Computed values

| crystal | space group | system | theory | remark | heat of formation [eV per atom] | experiment |
|---|---|---|---|---|---|---|
| zircon-type ScVO$_{4}$ | I4$_{1}$/amd | - | AM05 | doubtful: it includes the strain energy of another functional's geometry | -2.88 | - |
| Cd$_{5}$HgS$_{3}$Se$_{3}$ | P3m1 | - | r²SCAN | - | -0.67 | - |
| In$_{3}$GaAs$_{2}$Sb$_{2}$ | P3m1 | - | HSE | doubtful: it includes the strain energy of another functional's geometry | -0.24 | - |
| TaC | P6$_{3}$/mmc | wurtzite input cell | PET-MAD-S 1.6 (machine-learned potential) | - | -0.62 | TaC (phase not stated): formation enthalpy = -144.1 kJ/mol (single crystal, 298.15 K, extrapolated to x = 1 from TaC_x data, oxygen bomb calorimetry) |
| CsAs$_{4}$N$_{3}$O$_{6}$ | P6/mmm | - | r2SCAN+rVV10 | - | -1.07 | - |
| Zn$_{3}$Al$_{3}$Si$_{2}$TaO$_{14}$ | P321 | - | r²SCAN | - | -2.68 | - |
| NaCdF$_{3}$ | Pm-3m | - | r2SCAN+rVV10 | - | -2.49 | - |
| Nb$_{4}$Ni$_{3}$ | P6/mmm | - | HSE | - | -0.11 | - |
| Mg$_{2}$HgZnTe$_{4}$ | P3m1 | - | WC | - | -0.53 | - |
| Ca$_{2}$LiGa$_{3}$Al$_{4}$ | P-4m2 | - | HSE | - | -0.33 | - |
| NaReO$_{4}$ | I4$_{1}$/amd | - | DFT-LDA | doubtful: it includes the strain energy of another functional's geometry | -2.05 | NaReO4 (I41/a): formation enthalpy = -249.4 kcal/mol (298 K) |
| CrB-type YGe | Cmcm | - | SCAN | doubtful: it includes the strain energy of another functional's geometry | -1.00 | - |
| RuCu$_{2}$O$_{2}$F$_{4}$ | C2/m | - | SevenNet-0 (machine-learned potential) | - | -1.25 | - |
| Cu$_{2}$Zn$_{3}$Ga$_{3}$ | R32 | - | r²SCAN | - | 0.02 | - |
| Hf3TiBi2As2 | P-6m2 | - | r²SCAN | - | -0.72 | - |
| CaRhH$_{6}$ | R-3m | - | optPBE-vdW | doubtful: it includes the strain energy of another functional's geometry | -0.12 | - |
| Fe$_{3}$Pt$_{12}$Cu | P4/mmm | - | SevenNet-0 (machine-learned potential) | not the ground state | -0.16 | - |
| VMnGa | I4mm | - | r²SCAN | - | -0.11 | - |
| AgAu$_{4}$Sn | F-43m | - | SevenNet-l3i5 (machine-learned potential) | - | 0.00 | - |
| Au$_{8}$Zn$_{2}$Ga | C2/m | - | PET-MAD-S 1.6 (machine-learned potential) | - | -0.12 | - |
| CrTa4NbSi6 | P2/m | - | MS1 | doubtful: it includes the strain energy of another functional's geometry | 0.17 | - |
| SrAuO$_{2}$ | Cmmm | - | DFT-LDA | doubtful: it includes the strain energy of another functional's geometry | -1.67 | - |
| H$_{2}$Mn$_{2}$O$_{3}$ | P-3m1 | - | MS-B86bl | not the ground state; doubtful: it includes the strain energy of another functional's geometry | -1.15 | - |
| BaPtO3 | Cmcm | - | HSE | - | -1.48 | - |